DFT results

wurtzite gallium(III) nitride, defect pair of a Mn substitutional on Ga and a Ga monovacancy (MnGa–VGa), charge -2, spin 3/2, about Cs symmetry, nucleus: Ga with 4 N at 1.94 to 1.95 Å, 3.2 Å from the atom with the most spin, mean of 2 alike, the higher in isotropic coupling's size of 2 such | r2SCAN on HSE06 geometries (remark: may be spin-contaminated; the isotropic part lacks core polarization; in a test radical the isotropic part was over 25% off the all-electron value) | isotropic ⁶⁹Ga hyperfine coupling a: 19.5 MHz | axial ⁶⁹Ga hyperfine coupling b (A∥ = a + 2b): 1.44 MHz